{"compound": "Cu2ZnSiTe2S2", "space_group": "C2", "method": "r2SCAN", "one-dimensional √⟨u²⟩ for Zn at 0 K [pm]": 4.9, "one-dimensional √⟨u²⟩ for Zn at 300 K [pm]": 11.3, "one-dimensional √⟨u²⟩ for Te at 0 K [pm]": 3.8, "one-dimensional √⟨u²⟩ for Te at 300 K [pm]": 9.3}